Computed values

amorphous In-Ga-Zn oxide (In:Ga:Zn = 4:1:1), 12 O atoms (those within 4 Å of the defect) at an O vacancy holding one H (charge +1; as H on metal; the missing O was bonded to 4 In; nearest metals In at 2.0 Å, In at 2.3 Å, In at 2.6 Å, In at 2.6 Å and In at 3.5 Å) / DFT-r2SCAN (remark: not checked against measurements; a learned potential made the glass; without the cell's charged background, about 0.2 eV higher per unit of positive charge) / mean initial-state ΔE<sub>B</sub>(O 1s) relative to the same atoms with no defect: 0.20 eV
a-InGaZnO<sub>4</sub>, O atom (bonded to 1 In and 2 Zn; 3.81 Å from the defect) at an O vacancy holding one H (charge -1; as H on metal; the missing O was bonded to 2 Ga and 1 Zn; nearest metals Zn at 1.6 Å, Ga at 1.8 Å, Ga at 1.9 Å, Zn at 3.2 Å and In at 3.3 Å) / LAK on r2SCAN geometries (remark: such values missed their lab check; a learned potential made the glass; it may ionize in a larger cell; metals trap two of the electrons, and in HSE06 such forms are almost never as stable as charge +1) / oxygen-17 quadrupolar coupling C_Q: 2.38 MHz
substitutional I at a site 4.3 Å below the Rh(111) surface / rev-vdW-DF2 (remark: this method missed its lab check on pure metals) / E<sub>f</sub>(I_Rh) vs. HI(g) − 0.5 H<sub>2</sub>(g) and solid Rh: 2.24 eV
Si(100)-(2×1), with one OH and one H on each dimer, and every OH on the same side of the row, reaction O-H* + BCl3 → O-BCl2* + HCl (first ligand exchange), 1.18 nm² cell / transition-state theory on HSE06-D3(BJ)//r2SCAN+rVV10 (remark: r2SCAN+rVV10 missed its lab check on barriers) / base-10 logarithm of the forward reaction rate constant (s⁻¹) from the adsorbed complex at 400 °C: 5.9